Calculated properties

With an optimally tuned hybrid with spin-orbit coupling, we obtain for CsAlO2 in Fd-3m a theoretical Eg of 7.6 eV.
Calculations on triclinic LiGeTe2 in P-1 with hybrid DFT (HSE06) yield a theoretical Eg of 1.1 eV.